First-principles data

Within HSE06, Fe on the Si site in beta-silicon nitride (charge -1, spin 5/2, about Cs symmetry, nucleus: Si with 4 N at 1.69 to 1.75 Å, 3.11 Å from the atom with the most spin, mean of 2 alike) is found to have a spin density integrated over the atom's Voronoi cell of 0.015 electrons, a spin-up minus spin-down s occupation in the atom's PAW sphere of 0.001 electrons, an integrated p spin density inside the atomic PAW sphere of 0.004 electrons and an integrated d spin density inside the atomic PAW sphere of 0.006 electrons.